When an O atom (bonded to 1 In and 3 Zn; 2.87 Å from the defect) at interstitial H (charge -1; as H on metal; nearest metals Zn at 1.6 Å, In at 1.8 Å, Ga at 2.5 Å, Zn at 3.0 Å and In at 3.2 Å) in amorphous phase of InGaZnO4 (270 K/ps quench) is calculated with LAK on r2SCAN geometries (remark: such values missed their lab check; a learned potential made the glass; usually not the lowest form at this charge), the ¹⁷O NMR quadrupolar coupling parameter C_Q is 1.24 MHz.